Calculated properties

α-cristobalite SiO$_{2}$(101) with 4.9 Q³ silanols/nm², Hf atom (in C3H9HfO3; bonded to 3 O, and to 2 O of the surface) of the adsorbed product of the step O-H* + Hf(OMe)4 → O-Hf(OMe)3* + MeOH, coverage = 0.61/nm2 / r2SCAN ΔSCF on r2SCAN+rVV10 geometries (remark: its lab check passed, but had no case like this; its calibration, in a metal, may not carry over; the product may have lower forms; less sure for a transition metal in a compound) / Hf 4f7/2 core-electron binding energy (CEBE) from the adsorbate-free substrate's vacuum level on a scale anchored to one measured line: 22.24 eV
Ru(CH2CHCHCH2)(PhEt)/purge/O$_{2}$/purge/H$_{2}$/purge sequence for thermal ALD of Ru on Ru(0001), doses: 10 Pa for 2 s then 100 Pa for 10 s then 100 Pa for 10 s, with 5 s purges, PhEt: ethylbenzene / a mean-field microkinetic model on optB88-vdW//rev-vdW-DF2 (worse than guessing on published processes) (remark: this model missed its lab check; the precursor already loosens a ligand as it lands; the model has no sink for the precursor's carbon, so any that stays limits growth) / minimum temperature of the ALD window, scanned from 50 to 400 °C: 175 °C
α-Al$_{2}$O$_{3}$ (space group R$\bar{3}$c, no. 167), molybdenum interstitial, ground-state configuration in each charge state / DD-r2SCAN (remark: not checked against measurements) / (2+/+) charge transition level above the VBM: 6.30 eV / rate of change with pressure of E$_{T}$ − E$_{V}$ for the (+2/+1) level: -8 meV/GPa / pressure coefficient of E$_{C}$ − ε(+2/+1): 59 meV/GPa
Si, hydrogen interstitial next to substitutional germanium, spin-polarized, total moment 1 μB at charge state 0 and 0 μB at charge state -1, not the lowest-energy structure but a metastable one at charge state 0 / HISS (remark: one charge is never the lowest (negative U); this method missed its lab check) / (0/-) charge transition level above the VBM: 0.62 eV / (0/-) charge transition level below the CBM: 0.80 eV
gaseous BBr2, name: boron dibromide / ωB97M-V//ωB97X-D3(BJ) / weight of Br-centered 4p orbitals in the vertical-ionization hole orbital: 33 % / weight of B-centered 2p orbitals in the vertical-ionization hole orbital: 32 % / weight of B-centered 2s orbitals in the vertical-ionization hole orbital: 26 % / hole-orbital weight outside the occupied free-atom shells (vertical ionization): 9 % / RMS radius of the vertically ionized orbital: 1.7 Å
amorphous InGaZnO$_{4}$ quenched at 3 K/ps, Ga atom (bonded to 4 O; 2.94 Å from the defect) at interstitial H (charge +1; as a hydroxyl; nearest metals Zn at 2.4 Å, In at 2.6 Å, In at 2.7 Å, In at 2.8 Å and In at 2.8 Å) / LAK on r2SCAN geometries (remark: such values missed their lab check; a learned potential made the glass) / NQCC C_Q for Ga-71: -9.9 MHz
freestanding anatase (I41/amd) TiO$_{2}$ (001) slab with 6 cation layers, double-sided adsorption, 3 NH$_{3}$ per side per (2×2) cell of 57 Å² / r2SCAN+rVV10 / binding energy per adsorbed NH$_{3}$ relative to the pristine film (negative for favorable binding): -0.988 eV
non-crystalline In–Ga–Zn oxide with [In]:[Ga]:[Zn] = 2:3:1, Zn atom (bonded to 5 O at 1.97 to 2.31 Å), defect-free, melt-quenched sample 1 / LAK on r2SCAN geometries (remark: such values missed their lab check; a learned potential made the glass) / ⁶⁷Zn quadrupole coupling constant (C_Q): -17.9 MHz